Calculated properties

α-cristobalite SiO₂(101) at a coverage of 4.9 Cl nm⁻², (dimethylamino)trimethylsilane adsorbed, 10 Pa gas pressure, 1.63 nm² cell by transition-state theory on optB88-vdW//r²SCAN+rVV10 (remark: not checked against measurements) → log10 of the equilibrium site occupancy (fraction of sites) by the intact molecule at 250 °C, neglecting reactions -7.7
the reaction Ru(cymene)(tmm)* → Ru(cyclo[C(CH(CH3)2)CHCHC(CH2)CHCH])(tmm)* + H* on Ru(0001) precovered with 10.1 H per nm², 1.59 nm² cell, cymene: p-cymene, tmm: trimethylenemethane by r²SCAN+rVV10//rev-vdW-DF2 (remark: the same calculation in rev-vdW-DF2 missed its lab check on clean surfaces' barriers; the search may have missed a lower arrangement of the layer) → activation energy (E_a) relative to the adsorbed reactant state 0.18 eV, change in apparent activation energy relative to the clean surface, both measured from the gas phase 0.46 eV
reaction Mo(N(CH3)2)(NH2)* → Mo(N(CH3)2)(NH)* + H* on Mo/N-terminated β-Mo2N(001) by RPBE//rev-vdW-DF2 → activation energy (E_a) relative to the adsorbed reactant state 1.28 eV
amorphous indium gallium zinc oxide with an atomic ratio of In:Ga:Zn = 4:1:1, nearest metal to an H on metal at interstitial H (charge -1) by LAK on r²SCAN geometries (remark: such values missed their lab check, which had only other elements; a learned potential made the glass; some sites aren't minima in HSE06; some sites include a lasting rearrangement of the glass; most sites probably have a lower form) → mean absolute nuclear quadrupole coupling constant C_Q of indium-115 across 11 sites where that atom is indium 258 MHz, min. absolute ¹¹⁵In QCC (C_Q, 11 In sites) 166 MHz, maximum magnitude of the ¹¹⁵In quadrupolar coupling constant C_Q over 11 In sites 376 MHz, 1σ scatter of absolute ¹¹⁵In C_Q values over 11 sites occupied by In 64 MHz, size of the quadrupole coupling C_Q of ¹¹⁵In (mean over the 5 sites where it's bonded to 4 O and 1 H) 235 MHz, size of the quadrupole coupling C_Q of ¹¹⁵In (mean over the 6 sites where it's bonded to 5 O and 1 H) 277 MHz
amorphous In-Ga-Zn oxide (In:Ga:Zn = 2:3:1), O atom (bonded to 1 In and 2 Ga; 3.42 Å from the defect) at interstitial H (charge +1; as a hydroxyl; nearest metals Ga at 2.4 Å, In at 2.6 Å, In at 2.9 Å, Zn at 3.0 Å and Ga at 3.1 Å) by r²SCAN (remark: such values missed their lab check; a learned potential made the glass; includes a lasting rearrangement of the glass) → C_Q(¹⁷O) 6.46 MHz, electric field gradient asymmetry parameter 0.08
the gas-phase dissociative electron attachment e⁻ + ZrCl4(SMe2) → ZrCl3(SMe2)⁻ + Cl by r²SCAN-D4//ωB97X-D3(BJ) (remark: not checked against measurements; a ground state's spin is unsure) → thermodynamic energy threshold E_thr at 0 K 3.77 eV
vapor-phase ligand metathesis of SiH₃N(CH₃)₂ with Al(CH₃)₂Cl giving SiH₂ClN(CH₃)₂ and AlH(CH₃)₂ by CCSD(T)//ωB97X-D3(BJ) (remark: not checked against measurements; the saddle lies below the separated products) → enthalpy of the singlet transition state relative to the separated reactants at 298 K 43.7 kJ mol⁻¹
Ga-doped wurtzite Al₀.₇₅Sc₀.₂₅N with Ga on 16.7% of cation sites, (0001) layer biaxially strained by +3%, one Al₂₈Sc₁₂Ga₈N₄₈ quasirandom cell, no configurational averaging by r²SCAN+rVV10 (remark: not checked against measurements) → v_L along c at constant D 8.37 km s⁻¹
the aqueous cleavage of the Si-N bond of Si(NH2)3-N(SiH3)2 (a cluster model of silicon nitride) by F⁻, 3 further explicit waters, etchant at 1 mol/L, associative path by r²SCAN-D4/SMD//B3LYP-D4 (remark: this method missed its lab check; ωB97M-V's Si-N barriers are far below those from measured etch rates) → largest free energy barrier at 25 °C measured from the reactants or any preceding minimum 73.4 kJ mol⁻¹, log10 of the Eyring rate constant per bond (s⁻¹) at 25 °C and 1 M etchant -0.1
alpha-Al2O3 in R-3c, F on O's site next to interstitial H, charge 0, C1 symmetry by HSE06 at r²SCAN's lattice → ⟨d(H–Al)⟩ (defect H, 2 neighbors, 80-site cell, 1 k-point) 1.769 Å, d_min(F–Al) at the defect (80-atom host supercell, 1 k-point) 1.765 Å
uncovered Ag(111) substrate, recoil ejection of Ag from the surface, 0.86 nm² cell at 0 K, one run after an energy transfer of 3.86 eV knocks the outermost Ag outward along the normal, initially 9 Ag–Ag bonds to the surface by r²SCAN molecular dynamics → upward displacement of the Ag atom at 190.77 fs 3.54 Å, upward displacement of the Ag atom at 244.77 fs 4.04 Å
amorphous In-Ga-Zn oxide (In:Ga:Zn = 4:2:3), Ga atom (with a share of the trapped electrons; neighbours O at 1.82, 1.84 and 1.90 Å; nearest metal In at 2.90 Å; 1.59 Å from the defect) at an O vacancy (charge 0; the missing O was bonded to 2 In and 1 Ga; nearest metals Ga at 1.6 Å, In at 1.8 Å, In at 1.9 Å, In at 3.1 Å and Ga at 3.3 Å) by r²SCAN ΔSCF (remark: not checked against measurements; a learned potential made the glass) → ΔE_B(Ga 2p) with respect to the pristine-film Ga average -0.06 eV
β-Si₃N₄(0001) surface terminated with 6.0 OH nm⁻² and 6.0 NH nm⁻², reaction Ru(tmm)(CO)3 → Ru(tmm)(CO)2* + CO (Ru(tmm)(CO)3 = tricarbonyl(trimethylenemethane)ruthenium) at a full inhibitor layer of (dimethylamino)trimethylsilane (bound by SiMe3(NMe2) + H* → SiC3H9* + C2H7N; 2.0 per nm²), 1.50 nm² supercell by ωB97M-V//r²SCAN+rVV10 (remark: not checked against measurements; a higher saddle may lie on the way; an unconfirmed saddle; the slab has a lower form) → apparent barrier (transition state vs. separated reactants) 2.11 eV, reaction barrier from the adsorbed state 2.59 eV, E_TS(inhibited) − E_TS(uninhibited), each at its best site 1.07 eV
TiSi₂ (titanium disilicide) in Fddd, Ge at the Si position (Ge_Si) by optB86b-vdW on r²SCAN geometries (remark: not checked against measurements) → E_sol(Ge), μ_Ge = E_bulk(Ge), μ_Si = E_bulk(Si) 0.25 eV
[Ni(C₄H₄O₅)(H₂O)₅] species in an aqueous medium, octahedral, triplet, ligand bound by 1 carboxyl O, protonated at alcohol O; ligand, in any protonation state: L-malate by ωB97M-V/SMD//B3LYP-D4 with no outer waters → HOMO energy level (E_HOMO) -9.782 eV, lowest unoccupied molecular orbital (LUMO) energy (state may be diffuse) 0.585 eV, continuum solvation energy -241.8 kJ mol⁻¹, electric dipole moment (μ) 20.01 D
free-electron capture by gas-phase CF₂BrCF₂Br with loss of neutral CF₂Br to form CF₂Br⁻, parent molecule: 1,2-dibromotetrafluoroethane by r²SCAN-D4//ωB97X-D3(BJ) (remark: not checked against measurements) → thermodynamic energy threshold E_thr at 0 K 1.25 eV